Computed values

According to PBE0-D3(BJ), gaseous HfI4 has an electric dipole moment of 0.00 D, an orbital energy of the HOMO, ε$_{HOMO}$ of -7.90 eV, a computed HOMO/LUMO gap, ΔE(H-L) of 5.34 eV, a zero-point vibrational energy of 6.4 kJ/mol and an entropy S°(T) at T = 298 K of 426 J/(mol K).
According to r2SCAN ΔSCF on r2SCAN+rVV10 geometries, a C atom (bonded to 3 H and Pt) of intact adsorbed Pt(MeCp)Me3 on bare Ru(0001) (coverage 0.99 per nm²) (remark: not checked against measurements; partly dissociated, with a bond stretched by over 18%; at best metastable, as a reacted form is lower; a charge-transfer final state, so the main line may lie higher) has a C 1s core-electron binding energy shift ΔCEBE relative to C with 3 H and Pt as bonded neighbours in Pt(MeCp)Me3 vapour, after adding the work function of the surface without the adsorbate of -0.50 eV and a final-state (screening) part of the C 1s shift (relative to C bonded to 3 H and Pt in gaseous Pt(MeCp)Me3, after adding the adsorbate-free surface's work function) of -2.19 eV.
According to ωB97M-V/SMD//B3LYP-D4 with 12 explicit outer waters and a learned potential's vibrations, the aqueous conversion of [Y(C2H5O7P2)(OH)(H2O)6]⁻ (square antiprismatic, singlet, ligand bound by 1 phosphoryl O, protonated at alcohol O and phosphoryl O) to [Y(C2H5O7P2)(OH)(H2O)6]⁻ (capped square antiprismatic, singlet, ligand bound by 2 phosphoryl O, protonated at alcohol O and phosphoryl O) (ligand, in any protonation state: 1-hydroxyethane-1,1-diphosphonate) (remark: not checked against measurements; unsure by about 10 kJ/mol) has a standard-state Gibbs free energy change (25 °C) of 39.0 kJ/mol.
At the rev-vdW-DF2 level, *OSiO → *SiO + *O on the Al/Sc-terminated Al$_3$Sc(111) facet (remark: not checked against measurements) shows a reaction energy for separately adsorbed reactants and products of -0.21 eV.
According to HSE06 hybrid DFT, the O$_{Ge}$ defect in Ge (germanium) (ground-state configuration in each charge state) has a ΔE$_f$ (q = 0) at a hydrostatic volume change ΔV/V$_0$ = -1.5% of -106 meV, a ΔE$_f$ (q = 0) at a hydrostatic volume change ΔV/V$_0$ = +1.5% of 89 meV, a change in defect formation energy at -2% biaxial strain in the (001) plane, most favorable orientation, charge state 0 of -611 meV, a change in defect formation energy at +2% biaxial strain in the (001) plane, most favorable orientation, charge state 0 of -39 meV, a change in defect formation energy at -1% strain under uniaxial stress along [110] for charge state 0, most favorable orientation of -148 meV and a change in defect formation energy at +1% strain under uniaxial stress along [110] for charge state 0, most favorable orientation of -8 meV.
At the HSE06 hybrid DFT level, the Rh$_{i}$ defect in GaN (gallium(III) nitride) (ground-state configuration in each charge state) (remark: not checked against measurements) shows an algebraically smallest eigenvalue of P$_{ij}$, the elastic dipole tensor, in the +1 charge state with E$_F$ at the valence-band edge (positive if the crystal expands) of 15.0 eV, an intermediate principal component of the defect elastic dipole in charge state +1, Fermi energy at the valence-band maximum, positive for a defect that expands the host of 23.4 eV and a P$_{max}$(q = +1, E$_F$ = E$_{VBM}$), largest eigenvalue of the elastic dipole tensor (positive = expansion) of 23.4 eV.
According to PBEsol ΔSCF on r2SCAN+rVV10 geometries, a surface Al atom (bonded to F and 3 O; 1.6 Å below the adsorbate-free surface's top heavy atom) beside intact adsorbed aniline on a-Al$_2$O$_3$ (7.2 F/nm²) (areal coverage of 0.90 per square nanometer) (remark: its lab check passed, but had no case like this; one small patch, and a learned potential made the glass; the surface is metastable, as it has a lower form; a bond of the surface opens) has a ΔBE(Al 2p3/2) vs. the substrate peak of -0.06 eV.
According to PBEsol on r2SCAN geometries, Ag dissolved in TiC (titanium monocarbide) (Fm-3m, cubic) (Δμ$_i$ ≤ 0 and vacancy E$_f$ ≥ 0 as the only bounds on the rich limits, no limits from other compounds) (remark: the same calculation in r2SCAN missed its lab check) has an equilibrium activation energy for diffusion by the C vacancy mechanism, relative to its most stable site (Ti-rich limit) of 2.86 eV and an activation energy for C-vacancy-mediated diffusion at equilibrium under C-rich conditions, referenced to the most stable site of 3.53 eV.
At the B2GP-PLYP-D3(BJ)//ωB97X-D3(BJ) level, the electron-induced dipolar dissociation of gaseous CoOF into F⁻ and CoO⁺ (remark: not checked against measurements) shows a thermodynamic threshold energy at 0 K of 10.41 eV.
At the r2SCAN+rVV10 level, a C atom (in C9H24N3Zr; bonded to 3 H and N; C-N 1.44 Å; one of 2 alike) of reacted Zr(NEtMe)4 (split into C9H24N3Zr (on O and Si) and C3H8N (on Si)) on dried amorphous SiO2, with strained, exposed Si and 1.4 free OH per nm² (coverage 0.69 per nm²) (remark: one small patch, and a learned potential made the glass; the surface is metastable, as it has a lower form; other products may be lower) shows a shortest C–H bond of 1.09 angstrom, a longest C–H bond of 1.10 angstrom and a perpendicular height above the outermost heavy atom of the adsorbate-free substrate of 3.1 angstrom.
At the r2SCAN meta-GGA level, a Ga atom (bonded to 5 O; 3.57 Å from the defect) at interstitial H (charge -1; as a hydroxyl; nearest metals Ga at 2.5 Å, In at 2.6 Å, Ga at 2.7 Å, Ga at 3.0 Å and Ga at 3.1 Å) in amorphous indium-gallium oxide (1:5 In:Ga) (remark: such values missed their lab check; a learned potential made the glass; metals trap two of the electrons, and in HSE06 such forms are almost never as stable as charge +1) shows a ⁷¹Ga NMR quadrupolar coupling parameter C_Q of -17.6 MHz and a η (EFG) of 0.33.
At the r2SCAN with a full core hole level, an O atom (neighbours Ga at 1.82 Å (which has 4 O), Ga at 1.83 Å (4 O), In at 2.20 Å (6 O)) in amorphous In-Ga-Zn-O (In:Ga:Zn = 4:2:3) (pristine, quenched model 3, 1 eV broadening, energies calibrated against the measured ZnO peak) (remark: not checked against measurements; a learned potential made the glass) shows an O K-edge XAS peak cross-section (1st of 3 peaks) of 1.16 Mb, an O K-edge XAS peak cross-section (peak 2 of 3) of 0.86 Mb and a σ$_{peak}$ (O K-edge XAS, peak 3 of 3) of 0.41 Mb.